K3LiRhO4 (C2/c)
functional: r²SCAN shifted to the HSE06 gap
refractive index at 589 nm (along b): 1.96
refractive index at 589 nm (at 10° from c): 2.00
refractive index at 589 nm (nearly perpendicular to the bc plane): 2.29

CaSiO3 (P21/c)
functional: r²SCAN shifted to the HSE06 gap
refractive index at 589 nm (at 37° from a): 1.68
refractive index at 589 nm (along b): 1.69
refractive index at 589 nm (at 11° from c): 1.69
experimental value: CaSiO3 (pseudowollastonite, C2/c): refractive index 1.61 (at 589 nm, in the basal plane)

HKSe$_3$ (P$\bar{1}$)
functional: r²SCAN+rVV10 shifted to the HSE06 gap
refractive index at 589 nm (at 44° from b): 1.93
refractive index at 589 nm (at 46° from c): 2.67
refractive index at 589 nm (at 44° from c): 3.84

C13H12AgN3O3 (P-1)
functional: r²SCAN+rVV10 shifted to the HSE06 gap
refractive index at 589 nm (at 16° from a): 1.58
refractive index at 589 nm (at 37° from c): 1.91
refractive index at 589 nm (at 47° from b): 2.03

As$_2$CsCu$_3$K$_2$ (R$\bar{3}$m)
functional: r²SCAN+rVV10 shifted to the HSE06 gap
refractive index at 589 nm (across c): 3.34
refractive index at 589 nm (along c): 2.89

C$_{15}$H$_{20}$N$_4$ (C2/m)
functional: r²SCAN+rVV10 shifted to the HSE06 gap
refractive index at 589 nm (at 34° from c): 1.71
refractive index at 589 nm (at 42° from a): 1.74
refractive index at 589 nm (along b): 1.77

O$_4$SnSr$_2$ (Cmce)
functional: r²SCAN shifted to the HSE06 gap
refractive index at 589 nm (along a): 1.87
refractive index at 589 nm (along b): 1.90
refractive index at 589 nm (along c): 1.89

LaRhS$_3$ (Pnma)
functional: r²SCAN shifted to the HSE06 gap
refractive index at 589 nm (along a): 4.08
refractive index at 589 nm (along b): 4.64
refractive index at 589 nm (along c): 3.87